First-principles data

Q: What does DFT-HSE06 give for a neutral Mn-on-S antisite in BaMnS2O8 (space group R-3) (36-atom cell, from the pure elements) (remark: doubtful: it includes the strain energy of another functional's geometry)?
A: The formation energy is 3.5 eV.

Task: estimate the DFT (LDA) result for the (010) surface of Au3Ge2 (space group P-1) (15.8 Å film).
Answer: calculated band gap 0.0 eV